Simulation summary

rev-vdW-DF2 gives splitting of chemisorbed WO2Cl2 into adsorbed WO2Cl and a chlorine adatom on Si-terminated WSi2(112) with the tetragonal structure (remark: it probably has a faster way to split) a transition-state W–Cl bond length for the bond being broken of 4.03 Å, a transition-state imaginary-mode wavenumber with immobile slab atoms, sign dropped of 8 cm^-1, a Bader charge on the adsorbate in the transition state (net) of -1.46 e and a zero-point energy correction to the forward activation energy of -0.01 eV.
rev-vdW-DF2 gives the reaction WCl6* + Al* → WCl5* + AlCl* on W(110) (remark: the saddle is mainly another motion than the bond's breaking; further bonds break past the saddle) a transition-state W–Cl bond length for the bond being broken of 2.28 Å, a dTS(Cl-Al), forming bond of 6.18 Å, a transition-state imaginary-mode wavenumber with immobile slab atoms, sign dropped of 37 cm^-1, a Bader charge on the adsorbate in the transition state (net) of -0.52 e and a zero-point energy correction to the forward activation energy of -0.01 eV.